When neutral Ag(i) in Ag1 Au4 (I4/mmm) (25-atom cell) is calculated with DFT (PBEsol), the density of states within about 0.4 eV of the Fermi level is 0.258 states/eV per atom. When N3 Zr4 (C2/m) is calculated with AM05, the density of states within about 0.4 eV of the Fermi level is 0.372 states/eV per atom. When Al1 Co2 Si2 (P-3m1) is calculated with DFT-LDA, the density of states within about 0.4 eV of the Fermi level is 0.315 states/eV per atom. When Ga substituting for Al in Ti2Rh2CoCuAl2 (P-4m2) (1 in 8) is calculated with r2SCAN meta-GGA, the density of states within about 0.4 eV of the Fermi level is 0.494 states/eV per atom, the spin polarisation near the Fermi level is 32.50 %, the net spin moment of the cell is 5.577 μB and the largest spin moment on one atom is 1.428 μB. We ran mBEEF on As2 Fe3 P2 Ru1 Y2 (C2) and found that its density of states within about 0.4 eV of the Fermi level is 0.394 states/eV per atom. We ran HSE06 hybrid DFT on B(N) in Ga2 N1 V3 (P4132) (1 in 4) and found that its density of states within about 0.4 eV of the Fermi level is 0.371 states/eV per atom. When Pd substituting for Au in MnAuZn6 (P4/mmm) (1 in 4) is calculated with r2SCAN meta-GGA, the density of states within about 0.4 eV of the Fermi level is 0.279 states/eV per atom, the spin polarisation near the Fermi level is -23.18 %, the net spin moment of the cell is 14.28 μB and the largest spin moment on one atom is 3.699 μB. When Al1 N1 V6 (R-3) is calculated with r2SCAN meta-GGA, the density of states within about 0.4 eV of the Fermi level is 0.890 states/eV per atom. When As1 Hf2 Ni1 P1 (P63/mmc) is calculated with HSE06 hybrid DFT, the density of states within about 0.4 eV of the Fermi level is 0.175 states/eV per atom. When Pb(Bi) in Au7 Ba2 Bi1 (P-4m2) (1 in 4) is calculated with r2SCAN-L, the density of states within about 0.4 eV of the Fermi level is 0.342 states/eV per atom. When Cr2 Fe1 Mo1 Ta2 (C2/m) is calculated with MS1, the density of states within about 0.4 eV of the Fermi level is 0.854 states/eV per atom, the spin polarisation near the Fermi level is 16.41 % and the largest spin moment on one atom is 2.094 μB. We ran DFT-LDA on Se4 Ta7 Y1 (Imm2) (far pair) and found that its density of states within about 0.4 eV of the Fermi level is 0.519 states/eV per atom. We ran rMS-RPBEl on Pt1 S1 Te1 (Pm) and found that its density of states within about 0.4 eV of the Fermi level is 0.320 states/eV per atom. When neutral V(Mg) (6-fold site) in Au1 Mg5 Zn2 (Fmmm) (32-atom cell) is calculated with HSE06 hybrid DFT, the density of states within about 0.4 eV of the Fermi level is 0.276 states/eV per atom. We ran DFT-LDA on Co(Cu) in Cu1 Pt1 Te4 (P2/m) (1 in 8) and found that its density of states within about 0.4 eV of the Fermi level is 0.509 states/eV per atom. When Ge4Si5C3 (P3m1) is calculated with GFN1-xTB (tight binding), the density of states within about 0.4 eV of the Fermi level is 0.136 states/eV per atom. We ran DFT-LDA on Cd1 Hf11 Si8 (I4/m) and found that its density of states within about 0.4 eV of the Fermi level is 0.542 states/eV per atom. When neutral V(Ge) (site 1 of 4) in C1 Ge1 Si1 (P1) (48-atom cell) is calculated with HSE06 hybrid DFT, the density of states within about 0.4 eV of the Fermi level is 0.081 states/eV per atom. When neutral Ir(V) in Ir3 V1 Y2 (R-3m) (24-atom cell) is calculated with r2SCAN-L, the density of states within about 0.4 eV of the Fermi level is 0.666 states/eV per atom. We ran r2SCAN meta-GGA on Al3 In1 La2 Pd4 (C222) and found that its density of states within about 0.4 eV of the Fermi level is 0.633 states/eV per atom. When a neutral Ca interstitial in CaTi2Ir3 (P4/mmm) (54-atom cell) is calculated with HSE06 hybrid DFT (remark: doubtful), the density of states within about 0.4 eV of the Fermi level is 0.310 states/eV per atom. When Re(Mg) in spinel MgV2O4 (Fd-3m) (1 in 4) is calculated with MS-B86bl (remark: not the ground state), the density of states within about 0.4 eV of the Fermi level is 0.379 states/eV per atom, the spin polarisation near the Fermi level is 92.12 %, the net spin moment of the cell is 17 μB and the largest spin moment on one atom is 2.085 μB. When Ag2 Au5 (C2/c) is calculated with r2SCAN+SOC, the density of states within about 0.4 eV of the Fermi level is 0.272 states/eV per atom. When neutral V(Y) (site 2 of 3) in La3 S8 Y5 (R-3m) (32-atom cell) is calculated with HSE06 hybrid DFT, the density of states within about 0.4 eV of the Fermi level is 0.349 states/eV per atom. When Pd substituting for Cu in Co2AgCu (I4/mmm) (1 in 9) is calculated with BEEF-vdW, the density of states within about 0.4 eV of the Fermi level is 1.085 states/eV per atom, the spin polarisation near the Fermi level is -74.28 %, the net spin moment of the cell is 30.69 μB and the largest spin moment on one atom is 1.737 μB. When Ga(W) in Mo1 Nb1 S8 W2 (Imm2) (1 in 4) is calculated with rVV10, the density of states within about 0.4 eV of the Fermi level is 0.531 states/eV per atom. We ran DFT (PBEsol) on Zn(Al) (site 2 of 11) in Al11 Ti5 (Pmm2) (9.09% Zn) and found that its density of states within about 0.4 eV of the Fermi level is 0.761 states/eV per atom. When neutral V(Ta) in Al5 Co1 Ta1 (P4/mmm) (28-atom cell) is calculated with r2SCAN meta-GGA, the density of states within about 0.4 eV of the Fermi level is 0.360 states/eV per atom. We ran rev-vdW-DF2 on As substituting for N (site 1 of 2) in beta-Cr2N (P-31m) (11.1% As) and found that its density of states within about 0.4 eV of the Fermi level is 0.944 states/eV per atom. When neutral Ca(i) in Al3 Au4 Ca2 In1 (P-4m2) (30-atom cell) is calculated with DFT (PBEsol), the density of states within about 0.4 eV of the Fermi level is 0.419 states/eV per atom. When neutral V(Co) in As1 Co1 Pd5 (P4/mmm) (28-atom cell) is calculated with r2SCAN+rVV10, the density of states within about 0.4 eV of the Fermi level is 0.520 states/eV per atom, the spin polarisation near the Fermi level is -1.39 %, the net spin moment of the cell is 3.041 μB and the largest spin moment on one atom is 2.482 μB. We ran WC+SOC on Pd(Ag) (13-fold site) in Ag3 Ca2 Sc1 (P4/mmm) (16.7% Pd) (remark: doubtful: the k-mesh, or the interpolation on it, may be too coarse) and found that its density of states within about 0.4 eV of the Fermi level is 0.667 states/eV per atom.